F on N's site next to S on N's site in wurtzite GaN (P63mc) (net spin 1 μB at charge +2 and 0 μB at charge +1) was studied in HSE06 hybrid DFT (remark: one charge is never the lowest (negative U); the pair isn't bound at some charges; such values missed their lab check), where its emission width at 0 K (electron capture at charge +2) equals 0.41 eV and its emission width at 0 K (hole capture at charge +1) equals 0.43 eV.

Pt_6 on hydroxylated monoclinic HfO2(-111), terminal OH density 2.3 nm⁻², bridging OH density 2.3 nm⁻² was studied in r²SCAN+rVV10 (remark: this method missed its lab check; reactions weren't searched for, so a lower one may exist), where its energy of a form that breaks surface bonds, relative to the lowest intact form equals -0.29 eV.